Computed values

crystal; symmetry; case; method; remark; result
ScCuSnS3; P2_1/m; -; RS-DDH; -; "computed maximum gap around the Fermi energy 1.470 eV; computed energy gap between occupied and unoccupied states 1.470 eV"
WPd4; I4/m; -; EAM (force field); -; compression modulus 159 GPa
CaCo2Si2; I4/mmm; (100)-oriented surface, slab thickness = 5.8 Å; GGA-PBEsol; -; "mean nearest-neighbor separation 2.368 Å; film thickness (nucleus to nucleus) 4.121 Å; smallest interatomic separation 2.179 Å"
SbS2; C2/m; substitutional tellurium impurity at the antimony site (TeSb) (site 2 of 2), 1-in-12 replacement; rVV10; -; energy of substitution 1.65 eV
Ga6AlAs4Sb3; Cm; -; HSE12s+SOC; -; computed energy gap between occupied and unoccupied states 0.055 eV
KEuSiS4; P21/m; -; GGA-PBEsol; -; "mean density of states in a window of roughly ±0.4 eV centred on EF 1.195 states/eV per atom; spin polarisation in the vicinity of the Fermi level 88.55 %; highest spin moment of any atom 6.471 μB"
CaScB4; P6/mmm; (11-20)-oriented surface, slab thickness = 9.5 Å; DFT-LDA; -; mean density of states in a window of roughly ±0.2 eV centred on EF 0.254 states/eV per atom
CdAt2; R-3m; 2D sheet, thickness of 4 layers; r2SCAN+rVV10; -; computed lowest direct bandgap 1.984 eV
Lu2ZnO4; C2/m; substitutional erbium impurity at the lutetium site (ErLu) (site 2 of 2), 1-in-8 replacement; GGA-PBEsol; -; energy of substitution 0.44 eV
InAl2As3; Cc; (010)-oriented surface, slab thickness = 18.5 Å; DFT-LDA; doubtful: it includes the strain energy of another functional's geometry; surface energy 0.78 J/m^2
Zr2Ru3PdSi3; Amm2; (010)-oriented surface, slab thickness = 10.9 Å; HSE06 hybrid DFT; -; work function Φ 3.73 eV
Li6S2Se; C2/m; substitutional phosphorus impurity at the sulfur site (PS), 1-in-8 replacement; DFT-LDA; -; "net magnetic moment of the simulation cell (spin only) 1 μB; highest spin moment of any atom 0.517 μB"
Bi2SSe2; Cm; -; r2SCAN+D3(BJ)+SOC; -; average volume per atom 27.9 Å³ per atom
AuCu3-type YbIn3; -; (111)-oriented surface, slab thickness = 7.9 Å; r2SCAN meta-GGA; -; "mean nearest-neighbor separation 3.233 Å; smallest interatomic separation 3.214 Å"
WPt2; Immm; (010) surface, 9.9 Å film; DFT-LDA; doubtful: it includes the strain energy of another functional's geometry; surface energy 3.45 J/m^2
LaCrSe3; Pnma; (010) surface, 3.9 Å film; r2SCAN meta-GGA; -; magnetic moment per atom 0.60 μB/atom